Computed values

## Bi₂Sb₂S₃Se₃ (R3m), at 1 gigapascals
DFT-r2SCAN results
mean electron effective mass: 0.20 electron masses

## HfTiZr₂O₈ (I4̄2m), -1.5% [001] uniaxial strain
DFT-r2SCAN results
mean electron effective mass: 2.88 electron masses

## SiGe (Cm), +4.5% shear strain between [010] and [001]
DFT-PBE results
remark: doubtful: the gap is so narrow that the bands may be inverted
mean electron effective mass: 0.28 electron masses

## Zn₂GeSiN₄ (P2₁), +6.75% shear, axes [001] and [010]
DFT-PBE results
mean electron effective mass: 0.27 electron masses